Simulation summary

DFT-PBEsol predicts that MgZrIrCo (space group P4/nmm, tetragonal) (remark: doubtful) has an energy relative to the F-43m order of 25.00 meV/atom. DFT-r2SCAN gives NaLuRhSb (space group P-42m) an energy relative to the F-43m order of 150.3 meV/atom. PET-OMAD-S (machine-learned potential) predicts that LiTiPtGa (space group P4/nmm, tetragonal) has an energy relative to the F-43m order of 278.4 meV/atom. DFT-PBEsol gives AgSnBi (space group P-43m) (remark: doubtful) an energy relative to the F-43m order of -2.986 meV/atom. MACE-MPA-0 (machine-learned potential) predicts that VFeCoGa (space group P42/mmc, tetragonal) has an energy relative to the F-43m order of -33.15 meV/atom. PET-OMAD-S (machine-learned potential) predicts that NbIrCuAl (space group P4/nmm, tetragonal) has an energy relative to the F-43m order of 11.06 meV/atom. WC predicts that CaHF (space group P4/nmm, tetragonal) (remark: doubtful: it includes the strain energy of another functional's geometry) has an energy relative to the F-43m order of -6.432 meV/atom. BLYP predicts that ZrRuFeSn (space group P4/nmm) (remark: doubtful: it includes the strain energy of another functional's geometry) has an energy relative to the F-43m order of -5.407 meV/atom. DFT-r2SCAN predicts that NaBaCdSb (space group P-43m, cubic) has an energy relative to the F-43m order of 112.0 meV/atom. RPA@r²SCAN gives MgTaRuCu (space group P4/nmm, tetragonal) an energy relative to the F-43m order of -117.4 meV/atom. DFT-HSE06 gives TaRuCoGa (space group P-43m, cubic) (remark: doubtful: it includes the strain energy of another functional's geometry) an energy relative to the F-43m order of -37.51 meV/atom. HSE12s predicts that MgScRhPt (space group P42/mmc, tetragonal) (remark: doubtful: it includes the strain energy of another functional's geometry) has an energy relative to the F-43m order of -11.52 meV/atom. HSE12s gives TaNbWMo (space group P4/nmm, tetragonal) (remark: doubtful: it includes the strain energy of another functional's geometry) an energy relative to the F-43m order of -4.718 meV/atom. r²SCAN+rVV10 gives CaTiIrAl (space group P4222) (remark: doubtful: it includes the strain energy of another functional's geometry) an energy relative to the F-43m order of 104.9 meV/atom. B1WC predicts that ZrNH (space group P4/nmm, tetragonal) (remark: doubtful: it includes the strain energy of another functional's geometry) has an energy relative to the F-43m order of 187.7 meV/atom. r²SCAN+rVV10 gives MgZrRuRh (space group P-43m) (remark: doubtful: it includes the strain energy of another functional's geometry) an energy relative to the F-43m order of 8.751 meV/atom.